First-principles data

compound  symmetry  system  functional  remark  result
ScCo2ZnGe2  P-3m1  Ga substituting for Zn, 1 in 6  HSE06  -  near-Fermi-level density of states (DOS, window half-width ≈ 0.4 eV) 0.419 states/eV per atom
CdAg3RbC6N6  P312  neutral carbon vacancy defect (Vac_{C}), 34-atom supercell  DD-RSH-CAM  -  theoretical largest energy gap near the Fermi level 5.118 eV; theoretical electronic gap between occupied and empty levels 5.118 eV; total spin moment per cell 2 μ_B; maximum local spin moment 1.611 μ_B
Co2RuLa  R3m  -  r2SCAN  -  magnetic moment per atom 0.84 Bohr magnetons per atom
CaAl2Si2  P63/mmc  neutral Ca vacancy, 30-atom cell, from the pure elements  r²SCAN+rVV10  -  defect formation energy 3.31 eV
Hg3Ca5  Fmmm  substitutional indium impurity at the mercury site (In_{Hg}) (9-fold site), 1 out of 12  r2SCAN  -  substitutional energy 0.22 eV
RuCs2Cl2Br4  I4/mmm  -  MS1  -  maximum local spin moment 1.566 μ_B
AlCoY2  P4/mmm  substitutional germanium impurity at the aluminum site (Ge_{Al}), 1 out of 8  PBEsol+DMFT  -  largest lasting magnetic moment of any d shell in the paramagnetic regime 0.849 μ_B; largest instantaneous d-shell magnetic moment 1.599 μ_B
ZnAg3Sc2Mg2  P-4m2  -  r2SCAN  -  near-Fermi-level density of states (DOS, window half-width ≈ 0.4 eV) 0.547 states/eV per atom
TlLaSeTe  R3m  -  r2SCAN  -  V/N 35.3 A^3/atom
RhCoF6  R-3  -  r2SCAN  -  magnetic moment per atom 0.50 Bohr magnetons per atom
Ag2Te2S (010) surface  C2/m  thickness t = 4.2 Å  r2SCAN  -  surface energy γ 0.27 J/m²
AlNb3C2N2  P3m1  neutral nitrogen vacancy defect (Vac_{N}) (next to 3 Al and 1 Nb), 32-atom supercell, referenced to the pure elements  HSE06  doubtful: it includes the strain energy of another functional's geometry  defect formation energy 3.74 eV
Ni4Pt3 (11-20) surface  R3m  thickness t = 6.6 Å  r2SCAN  -  theoretical band gap 0.00 eV
GdH3  P-3c1  neutral H vacancy (12-fold site), 24-atom cell  SOGGA  doubtful  spin polarisation in the vicinity of the Fermi level -24.90 %
NiIn4  R-3m  Mg substituting for In (12-fold site), 1 in 28  HSE06  -  near-Fermi-level density of states (DOS, window half-width ≈ 0.4 eV) 0.359 states/eV per atom
FeLi2Br4  Cmmm  substitutional gallium impurity at the iron site (Ga_{Fe}), 1 out of 4  HSE06  -  theoretical electronic gap between occupied and empty levels 0.876 eV; total spin moment per cell 13 μ_B; maximum local spin moment 3.704 μ_B
CuCsBr3  I4/mmm  neutral copper vacancy defect (Vac_{Cu}) (4-fold site), 30-atom supercell  r2SCAN  -  average nearest-neighbor outward relaxation at the defect site 0.443 Å; displacement d_max of the most displaced host atom 0.443 Å
Cu3Si  C2/m  -  HSE06  -  near-Fermi-level density of states (DOS, window half-width ≈ 0.4 eV) 0.250 states/eV per atom
Sn3Ge5Si4  Pm  -  GFN1-xTB (tight binding)  -  arithmetic mean of the Voigt and Reuss shear moduli 29.85 GPa; E_Hill 78.12 GPa; Poisson's ratio νH in the Hill approximation 0.308; empirically estimated Vickers hardness 4.508 GPa
TaBa2S2Se2 (001) surface  I4/mmm  thickness t = 16.1 Å  HSE06  doubtful: it includes the strain energy of another functional's geometry  surface energy γ 0.23 J/m²
Au2Cu2ZrLi  Imm2  -  r2SCAN  -  theoretical density 10.60 g/cc; average nearest-neighbor distance 2.654 Å; lattice parameter along the a axis 4.956 Å; c-axis lattice parameter 7.170 Å; mean interatomic distance between copper and its 6 nearest neighbouring atoms 2.540 Å; mean interatomic distance between gold and its 6 nearest neighbouring atoms 2.624 Å
CuBaK2N6O12  Fmmm  neutral potassium vacancy defect (Vac_{K}), 44-atom supercell, referenced to the pure elements  PET-OMat-S (machine-learned potential)  doubtful  defect formation energy 3.18 eV
UPS (100) surface  P4/nmm  thickness t = 11.1 Å  PBEsol  -  magnetic moment per atom 0.68 Bohr magnetons per atom
Al2V5 (100) surface  C2/m  thickness t = 9.1 Å  HSE06  doubtful: it includes the strain energy of another functional's geometry  surface energy γ 2.59 J/m²
Ti3Ta2C4  C2/m  -  r2SCAN  -  near-Fermi-level density of states (DOS, window half-width ≈ 0.4 eV) 0.317 states/eV per atom
Ni2GeO4  Fd-3m  substitutional boron impurity at the germanium site (B_{Ge}), 1 out of 4  HSE06  doubtful: the moment doesn't fit the electron count, so bands are partly filled on this k-mesh  theoretical largest energy gap near the Fermi level 3.662 eV; theoretical electronic gap between occupied and empty levels 0.000 eV; total spin moment per cell 15.5 μ_B; maximum local spin moment 1.685 μ_B
Ti2NiO5  Cmcm  -  PBEsol  -  maximum local spin moment 1.509 μ_B
WLiNa3O5 (001) surface  P-1  thickness t = 14.1 Å  HSE06  -  theoretical band gap 4.81 eV
Zn6Rh3Ta2Hf  Cmm2  -  vdW-DF-cx  -  near-Fermi-level density of states (DOS, window half-width ≈ 0.4 eV) 0.506 states/eV per atom
Mn2Co5  C2/m  -  HSE06  -  near-Fermi-level density of states (DOS, window half-width ≈ 0.4 eV) 0.387 states/eV per atom; spin polarisation in the vicinity of the Fermi level -35.35 %; maximum local spin moment 3.319 μ_B
WTiCN  P3  neutral titanium vacancy defect (Vac_{Ti}) (site 3 of 3), 36-atom supercell, referenced to the pure elements  HSE06  doubtful: it includes the strain energy of another functional's geometry  defect formation energy 7.62 eV
InNa4Br5 (100) surface  I4/m  thickness t = 14.4 Å  LDA  -  EA 2.41 eV